Computed values

r2SCAN+rVV10 predicts that Bi2SeS2 (R3m) has a B$_{0}$ of 35 GPa.
r2SCAN+U predicts that inverse trirutile Cr$_{2}$MoO$_{6}$ has a B$_{0}$ of 226 GPa.
r²SCAN gives Tm$_{3}$CrO$_{6}$ (No. 148) a B$_{0}$ of 176 GPa.
r2SCAN+U predicts that Mn2(PO4)F (C2/c) has a B$_{0}$ of 111 GPa.